{"formula": "Ni3(O2)4", "sg": "R-3", "xc": "r²SCAN", "total magnetic moment per atom [μ_B/atom]": 0.11}
{"formula": "silver tantalum selenide AgTa2Se4", "sg": "Pmc21", "xc": "r²SCAN", "total magnetic moment per atom [μ_B/atom]": 0.00}
{"formula": "barium molybdate(VI) (BaMoO4)", "sg": "Ia-3d", "xc": "r2SCAN+U+rVV10", "total magnetic moment per atom [μ_B/atom]": 0.00}
{"formula": "lutetium titanium oxide Lu2TiO5", "sg": "Cmcm", "xc": "r2SCAN+rVV10", "total magnetic moment per atom [μ_B/atom]": 0.00}
{"formula": "Ba3Y2O5Cl2", "sg": "I4/mmm", "xc": "r²SCAN", "total magnetic moment per atom [μ_B/atom]": 0.00}
{"formula": "titanium vanadium oxide TiV19O20", "sg": "P-1", "xc": "r2SCAN+U", "total magnetic moment per atom [μ_B/atom]": 0.00}
{"formula": "KHf20Ta6C24Se4", "sg": "P2/m", "xc": "r²SCAN", "total magnetic moment per atom [μ_B/atom]": 0.00}
{"formula": "Ti6C2N3", "sg": "C2/m", "xc": "r²SCAN", "total magnetic moment per atom [μ_B/atom]": 0.00}